compound, space group, case, functional, electron affinity χ [eV], measured
tetragonal stannic sulfide (SnS2), #122, "(110)-oriented surface, film 5.7 angstroms in thickness", HSEsol, 3.76, SnS2 (P-3m1): electron affinity 4.2 eV
rhombohedral gallium monosulfide (GaS), #166, "free-standing 2D crystal, number of layers: 2", r²SCAN+D3(BJ), 3.73, -
dibarium stannate (Ba2SnO4), -, "thin film exposing the (001) face, thickness t ≈ 13 Å", DFT (PBE), 1.23, -
GaInSb2, -, "thin film exposing the (11-20) face, about 9 Å thick, with phosphorus in place of the outermost antimony", DFT-LDA, 4.04, -